Computed values

Task: estimate the r2SCAN meta-GGA result for Sr2HfZrO6 (space group I4/m) (remark: doubtful: the cell and its end members may not have kept one structure).
Answer: enthalpy of mixing ΔH_mix from the I4/mcm end members SrZrO3 and SrHfO3 0.031 meV/atom

Q: What does r2SCAN meta-GGA give for 1T-niobium diselenide?
A: The average DOS within approximately ±0.2 eV of the Fermi level is 0.522 states/eV per atom and the average Fermi velocity is 5.266 10⁵ m/s.

Q: What does HSE06@PBE give for WSBr (space group F-43m)?
A: The calculated Eg^dir is 1.781 eV.

Task: estimate the PBE+D3(BJ) result for a (010)-oriented MgIn2Sb surface (space group Cm) (film 10.3 angstroms in thickness).
Answer: work function φ 4.1 eV